Calculated properties

The recoil ejection of F from the surface of TiN(111), with a full layer of F in the places of the next N (kick along the outward normal to the F atom, which has 3 F-Ti bonds to the surface and lies 0.02 Å below the highest atom, 0.93 nm² cell at 0 K) was studied in r²SCAN (remark: not checked against measurements), where its E$_{removal}$ (neutral F to infinite separation, unrelaxed) equals 6.42 eV.
aqueous Y-O scission with HF$_2$⁻ as the etching species (YCl$_2$(H$_2$O)-OY(OH)$_2$(H$_2$O) cluster for Y$_2$O$_3$) (3 further explicit waters, etchant at 1 mol/L, a path on which the metal first binds the new group) was studied in ωB97M-V/C-PCM//B3LYP-D4 (remark: this method missed its lab check; includes the metal's uptake of water; the metal may hold too few waters; forms with a further bridge, which can be much lower, were left out), where its G$_{rel}$ of the product complex (25 °C, reference: infinitely separated reactants) equals -215.9 kJ/mol.
Pt$_{Al}$ in ordered In$_{0.25}$Al$_{0.75}$P (P-43m) (an ordered alloy) was studied in r²SCAN (remark: the spin is unsure), where its Pt local moment for q = -2 (PAW sphere) equals 0.34 μB.
The etch step (*O)3Si(OCH3) + HF(g) → (*O)2SiF(OCH3) + *OH (HF breaking the Si-O back bond) on α-cristobalite SiO2(101) with 4.9 OCH3 per nm² (1.63 nm² cell) was studied in r2SCAN+rVV10 (remark: charges from the smooth valence density), where its total QTAIM charge of the gas-derived atoms at the transition state equals -0.12 e.
the gas-phase electron-impact dissociative ionization RhCl(CO)$_3$ + e⁻ → Cl⁺ + Rh(CO)$_3$ + 2e⁻ was studied in CCSD(T)//ωB97X-D3(BJ) (remark: not checked against measurements), where its thermochemical threshold E$_{th}$(0 K) equals 16.61 eV.
Within r2SCAN + one-dimensional multiphonon theory with HSE06 coupling, Co on Ti's site in tetragonal SrTiO3 (I4/mcm) (net spin 2 μB at charge +1 and 1 μB at charge 0) (remark: the same atoms are lower as another defect; the spin is unsure; depends on the cell's size; may include a distortion of the host itself; such values missed their lab check badly, and real capture can be far faster) is found to have a hole trapping cross-section at 300 K, direct multiphonon mechanism, trap charge 0 before capture of 1.5e-16 cm².
Within HSE, interstitial C near the SiO$_2$ interfaces with the +c and −c polar faces of 4H-SiC (interface model 3) (4.8 Å into the amorphous SiO2 from interface 1, the Si face, (0001), of 4H-SiC against SiO2, bonded to 1 O + 1 Si at charge +2, bonded to 1 O + 2 Si at charge -2, Fermi level at the VBM of 4H-SiC, against graphite) (remark: one site in one model; a lower electronic state wasn't relaxed; includes a wider rearrangement of the stack; not converged with the cell's size; its depth differs with its charge; not checked against measurements) is found to have an E$_f$ (q = -2) of 11.58 eV.
the antipolar Pbca phase of Hf$_{0.5}$Zr$_{0.5}$O$_2$ with 3.12% cation-site Al and 1.56% anion-site H substitution (stress-free, one quasi-random Zr16Hf15AlO63H cell) was studied in r2SCAN+rVV10, where its cell volume normalized per cation site equals 32.99 Å3.